Simulation summary

At the CCSD(T)//ωB97X-D3(BJ) level, the gas-phase DEA reaction Si(SiH<sub>3</sub>)F<sub>2</sub> + e⁻ → Si(SiH<sub>3</sub>)F + F⁻ (remark: not checked against measurements) shows a thermodynamic energy threshold E<sub>thr</sub> at 0 K of 2.04 eV. According to r²SCAN-D4//ωB97X-D3(BJ), dissociative electron capture by gaseous TeHF to give TeH⁻ and atomic fluorine (remark: not checked against measurements) has a thermodynamic energy threshold E<sub>thr</sub> at 0 K of 1.37 eV. According to CCSD(T)//ωB97X-D3(BJ), the dissociative (e,2e) ionization of gas-phase TiCl(NH<sub>3</sub>) to NH<sub>3</sub>⁺ and neutral TiCl (remark: not checked against measurements; a ground state's spin is unsure) has a thermodynamic energy threshold E<sub>thr</sub> at 0 K of 11.22 eV. At the B2GP-PLYP-D3(BJ)//ωB97X-D3(BJ) level, the gas-phase reaction e + CuF → F⁺ + Cu + 2e (remark: not checked against measurements) shows a thermodynamic energy threshold E<sub>thr</sub> at 0 K of 21.49 eV.